{"compound": "Cd9Te7Se2", "space_group": "P-4m2, tetragonal", "method": "a learned potential, quasi-harmonic to first order, on a structure that the potential relaxed and DFT didn't", "thermal expansion coefficient along the c axis at 300 K from a machine-learned potential [10⁻⁶/K]": 6.8}
{"compound": "T′-lanthanum copper oxide", "method": "a learned potential, quasi-harmonic to first order, on a structure that the potential relaxed and DFT didn't", "thermal expansion coefficient along the c axis at 300 K from a machine-learned potential [10⁻⁶/K]": 12.2, "experiment": "La2CuO4 (Cmce): linear thermal expansion coefficient = 13.8 10⁻⁶/K (293 to 1273 K, mean value)"}
{"compound": "GdSc15O24", "space_group": "R-3, rhombohedral", "method": "a learned potential, quasi-harmonic to first order, on a structure that the potential relaxed and DFT didn't", "thermal expansion coefficient along the c axis at 300 K from a machine-learned potential [10⁻⁶/K]": 5.7}